## gas-phase reaction Pt(MeCp)Me3 + H2 → PtHMe3 + MeCpH
CCSD(T)//PBE0-D3(BJ) results
remark: not checked against measurements; a species has a lower, rearranged form
heat of reaction at 298 K (ΔH, negative if exothermic): 175.3 kJ mol⁻¹

## vapor-phase ligand metathesis of IrF6 with AlH(CH3)2 giving IrHF5 and Al(CH3)2F
ωB97M-V//ωB97X-D3(BJ) results
remark: not checked against measurements; strong spin-orbit coupling is left out
heat of reaction ΔH at 298 K: -212.1 kJ mol⁻¹
reaction Gibbs free energy (T = 100 °C, p = 1 bar): -225.1 kJ mol⁻¹
reaction Gibbs free energy (T = 200 °C, p = 1 bar): -228.1 kJ mol⁻¹
reaction Gibbs free energy (T = 300 °C, p = 1 bar): -231.0 kJ mol⁻¹
reaction Gibbs free energy (T = 400 °C, p = 1 bar): -233.7 kJ mol⁻¹

## gas-phase oxidative addition MoCp(CO)(NO) + H2 → MoH2Cp(CO)(NO)
r2SCAN-D4//ωB97X-D3(BJ) (ωB97X-V for some structures) results
remark: the same calculation in ωB97M-V missed its lab check on transition metals' reaction enthalpies; a species has a lower, rearranged form; a species is a high-lying quintet, not what would really form
heat of reaction ΔH at 298 K: 194.3 kJ mol⁻¹

## protolytic elimination of CH4 from SiH3CH3 + HCl to form SiH3Cl in the gas phase
r2SCAN-D4//ωB97X-D3(BJ) results
heat of reaction ΔH at 298 K: -93.8 kJ mol⁻¹

## gas-phase reaction WCl6 + NH3 → WCl5(NH2) + HCl
ωB97M(2)//PBE0-D3(BJ) results
remark: not checked against measurements
heat of reaction at 298 K (ΔH, negative if exothermic): -5.3 kJ mol⁻¹

## gas-phase reaction CH2CHNH2 → C2H2 + NH3
ωB97M(2)//PBE0-D3(BJ) results
remark: not checked against measurements
ΔH_rxn at 298 K: 133.0 kJ mol⁻¹

## gas-phase reaction Al(N(CH3)2)2Cl → Al(N(CH3)2)2 + Cl
r2SCAN-D4//PBE0-D3(BJ) results
remark: not checked against measurements
ΔH_rxn at 298 K: 498.0 kJ mol⁻¹

## gas-phase silylation CoCp(CO)2 + SiH4 → Co(SiH3)(CO)2 + CpH
PBE0-D3(BJ)//ωB97X-D3(BJ) results
remark: not checked against measurements; a ground state's spin is unsure
heat of reaction ΔH at 298 K: 175.0 kJ mol⁻¹

## gas-phase reaction BiI3 + H2O → BiI2(OH) + HI
PBE0-D3(BJ) results
remark: not checked against measurements
heat of reaction at 298 K (ΔH, negative if exothermic): 105.7 kJ mol⁻¹
ΔrS(298 K, 1 bar): 15 J/(mol K)

## gas-phase reaction Ga(OMe)3 → GaH(OMe)2 + HCHO
PBE0-D3(BJ) results
remark: not checked against measurements
heat of reaction at 298 K (ΔH, negative if exothermic): 126.2 kJ mol⁻¹
ΔrS(298 K, 1 bar): 150 J/(mol K)

## the gas-phase reaction In(vinyl)Cl2 → InHCl2 + C2H2
r2SCAN-D4//PBE0-D3(BJ) results
remark: not checked against measurements
heat of reaction at 298 K (ΔH, negative if exothermic): 172.8 kJ mol⁻¹

## gas-phase reaction HfCl3(OiPr) → HfCl3(OH) + propene
ωB97M-V//PBE0-D3(BJ) results
remark: not checked against measurements
heat of reaction at 298 K (ΔH, negative if exothermic): 76.2 kJ mol⁻¹
Δ_rG (298 K, 1 bar): 26 kJ mol⁻¹
Δ_rG (500 K, 1 bar): -11 kJ mol⁻¹
Δ_rG (700 K, 1 bar): -49 kJ mol⁻¹

## gas-phase reaction BHCl2 → BCl2 + H
rev-vdW-DF2//PBE0-D3(BJ) results
remark: not checked against measurements
ΔH_rxn at 298 K: 428.1 kJ mol⁻¹

## the gas-phase reaction PtHMe(cod) → Pt(cod) + CH4, cod: 1,5-cyclooctadiene
CCSD(T)//PBE0-D3(BJ) results
remark: not checked against measurements
heat of reaction at 298 K (ΔH, negative if exothermic): 158.9 kJ mol⁻¹

## gas-phase reaction Ge(OMe)4 + HF → GeF(OMe)3 + MeOH
ωB97M-V//PBE0-D3(BJ) results
remark: not checked against measurements
heat of reaction at 298 K (ΔH, negative if exothermic): -25.9 kJ mol⁻¹
Δ_rG (298 K, 1 bar): -33 kJ mol⁻¹
Δ_rG (500 K, 1 bar): -40 kJ mol⁻¹
Δ_rG (700 K, 1 bar): -46 kJ mol⁻¹

## gas-phase reaction Cd(OiPr)2 → CdH(OiPr) + Me2CO
ωB97M(2)//PBE0-D3(BJ) results
remark: not checked against measurements
heat of reaction at 298 K (ΔH, negative if exothermic): 42.2 kJ mol⁻¹

## gas-phase reaction BH2OCH(CH2N(CH3)2)(CH3) → BH2OCHCH2N(CH3)2 + CH3
RPBE//PBE0-D3(BJ) results
remark: not checked against measurements
ΔH_rxn at 298 K: 296.0 kJ mol⁻¹

## gas-phase reaction CHCCHCCF2 → CHCCHCCF + F
ωB97M(2)//PBE0-D3(BJ) results
remark: not checked against measurements
ΔH_rxn at 298 K: 451.9 kJ mol⁻¹

## the gas-phase reaction RuO4 + Si(NH2)4 → RuO3(NHSi(NH2)3)(OH), second reactant: a molecular model of an amino group; surface modeled: silicon nitride
ωB97M-V//ωB97X-D3(BJ) results
remark: not checked against measurements; a species has a lower, rearranged form
heat of reaction ΔH at 298 K: 88.0 kJ mol⁻¹
reaction Gibbs free energy (T = 100 °C, p = 1 bar): 139.3 kJ mol⁻¹
reaction Gibbs free energy (T = 200 °C, p = 1 bar): 154.0 kJ mol⁻¹
reaction Gibbs free energy (T = 300 °C, p = 1 bar): 168.5 kJ mol⁻¹
reaction Gibbs free energy (T = 400 °C, p = 1 bar): 183.0 kJ mol⁻¹

## the gas-phase reaction Ru(EtCp)2 + NH3 → Ru(EtCp)(NH2) + EtCpH
r2SCAN-D4//PBE0-D3(BJ) results
remark: not checked against measurements
heat of reaction at 298 K (ΔH, negative if exothermic): 282.9 kJ mol⁻¹

## the gas-phase reaction CH3N(CH3)CH2CH2NCH2 → CH3N(CH3)CH2CH2 + CH2N
ωB97M-V//PBE0-D3(BJ) results
remark: not checked against measurements
ΔH_rxn at 298 K: 303.1 kJ mol⁻¹

## protolytic elimination of HF from WOF4 + N2H4 to form WO(NH2NH)F3 in the gas phase
PW6B95-D3(BJ)//ωB97X-D3(BJ) results
remark: the same calculation in ωB97M-V missed its lab check on transition metals' reaction enthalpies
heat of reaction ΔH at 298 K: 10.7 kJ mol⁻¹

## gas-phase reaction Al(N(CH3)2)3 → Al(N(CH3)2)2 + N(CH3)2
ωB97M-V//PBE0-D3(BJ) results
remark: not checked against measurements
ΔH_rxn at 298 K: 397.7 kJ mol⁻¹

## gas-phase reaction RuO4 + SiH3NHSiH3 → RuO3(N(SiH3)2)(OH), second reactant: a molecular model of an imide bridge; surface modeled: silicon nitride
r2SCAN-D4//ωB97X-D3(BJ) (ωB97X-V for some structures) results
remark: not checked against measurements; a species has a lower, rearranged form
heat of reaction ΔH at 298 K: 89.7 kJ mol⁻¹